First-principles data

compound & symmetry & method & transverse elastic wave velocity in the polycrystal [km/s] & Debye temperature Θ$_{D}$ from the average sound velocity [K] \\
\hline
Sc2GaAlN4 & Cm & SevenNet-l3i5 (machine-learned potential) & 4.698 & 711.7 \\
Ga$_{4}$SbP$_{3}$ & P$\bar{4}$3m & DFT-PBEsol & 3.117 & 367.3 \\
Co$_{2}$Ni$_{3}$Cu & Cm & EAM (force field) & 2.812 & 418.8 \\
Cd4P6ICl & C2 & PET-OMat-S (machine-learned potential) & 2.171 & 248.8 \\
MgZnSi$_{2}$O$_{6}$ & I222 & SevenNet-0 (machine-learned potential) & 3.373 & 465.5 \\
Hg3BiSbS2Cl8 & Cm & SevenNet-l3i5+D3(BJ) (machine-learned potential) & 1.330 & 149.2 \\
AlIn3S6 & R3 & MACE-MPA-0 (machine-learned potential) & 2.418 & 292.0 \\
Na$_{6}$SbPS$_{8}$ & P$\bar{4}$ & MACE-MPA-0 (machine-learned potential) & 1.392 & 164.8 \\